First-principles data

When Bi2CoAlO6 (R3) is calculated with r²SCAN+U, the energy separation between the two highest valence bands is 0.20 eV.
When Ni2SbSe3 (R-3m) is calculated with r²SCAN+rVV10, the nearest-neighbour Ni–Se distance is 2.36 Å and the nearest-neighbour Ni–Sb distance is 2.60 Å.
When B2 TmIr is calculated with r²SCAN, the ε2 at 0.5 eV excluding the intraband (Drude) term is 124, the ε2 at 0.75 eV excluding the intraband (Drude) term is 79, the ε2 at 1 eV excluding the intraband (Drude) term is 47, the ε2 at 1.25 eV excluding the intraband (Drude) term is 31, the ε2 at 1.5 eV excluding the intraband (Drude) term is 20 and the ε2 at 2 eV excluding the intraband (Drude) term is 10.
We ran r²SCAN on NaTlAg2Te2 (#164) and found that its bandgap (r2SCAN, SOC not included) is 0.70 eV.
When LaMgPd2Al (#129) is calculated with r²SCAN, the G-modulus is 19.4 GPa, the modulus of elasticity in tension is 53.9 GPa, the Poisson's ratio σ is 0.39, the ρ is 6.45 g/cm³, the bulk modulus is 81.8 GPa and the universal anisotropy factor AU is 0.23.
When Cs3KCr2Br9 (#164) is calculated with r²SCAN+U+rVV10, the electric field gradient (EFG) Vzz at potassium nuclei is -0.84 ×10²¹ V/m², the K-site field-gradient asymmetry parameter is 0.31, the abs(CQ) for K is 1.23 MHz, the highest-frequency K NQR line is 0.626 MHz, the electric field gradient (EFG) Vzz at chromium nuclei is -5.55 ×10²¹ V/m² and the Cr-site field-gradient asymmetry parameter is 0.03.
When GaTaO4 (#30) is calculated with r²SCAN, the electric field gradient (EFG) Vzz at gallium nuclei is 1.93 ×10²¹ V/m², the Ga-site field-gradient asymmetry parameter is 0.39, the abs(CQ) for Ga is 8.00 MHz, the highest-frequency Ga NQR line is 4.10 MHz, the electric field gradient (EFG) Vzz at tantalum nuclei is 27.6 ×10²¹ V/m² and the Ta-site field-gradient asymmetry parameter is 0.42.
We ran r²SCAN on BaY2Mg9 (#166) and found that its average Ba Bader charge is 1.02 e, its average Y Bader charge is 1.17 e and its average Mg Bader charge is -0.37 e.